crystal & functional & remark & ε(2+/+) − E$_v$ [eV] & E$_c$ − ε(2+/+) [eV] & (+2/+1) charge transition level relative to the vacuum level [eV] \\
\hline
tantalum ad-atom on a single freestanding sheet of 2H-phase WS$_2$ & r²SCAN+rVV10 & such values missed their lab check & -0.67 & 2.64 & -6.62 \\